DFT results

compound & space group & system & theory & remark & result & lab value \\
\hline
OsTcO6 & P4/mmm & - & PBE & - & theoretical electronic band gap 0.00 eV & - \\
NbTaTiN$_3$ & Imm2 & - & PBEsol & - & formation enthalpy -1.45 eV/atom & - \\
Al$_2$Co$_2$Ti$_3$ & C2/m & (001) plane strained biaxially by +1.5% & PBEsol & - & mean density of states in a window of roughly ±0.2 eV centred on E$_F$ 0.915 states/eV per atom; E$_{strained}$ − E$_{unstrained}$ 3.991 meV per atom; mean in-plane stress (negative in compression) 2.852 GPa & - \\
wurtzite ZnSe & P63mc & -3% biaxial strain in the (0001) plane & GLLB-SC & - & CBM effective mass 0.12 m0 & unstrained ZnSe (zincblende, F-43m): electron mass = 0.14 m_e \\
Sb$_3$InSe$_2$Te$_4$ & - & ultrathin sheet, uniaxially strained in-plane by +0.75%, normal to a shortest lattice vector & HSE06@PBE & doubtful & CBM depth below vacuum 4.29 eV & - \\
SnGe7Se8 & Cm & - & LDA & - & hole conductivity effective mass (directional harmonic mean) 0.403 m0 & - \\
chalcostibite-type CuSbSe$_2$ & - & - & PBEsol & - & theoretical lowest direct band-gap energy E$_{dir}$ 0.580 eV & - \\
GeSi5C6 & P31m & +0.5% biaxial strain in the (10-10) plane & LDA & - & volume 10.4 Å³/atom & - \\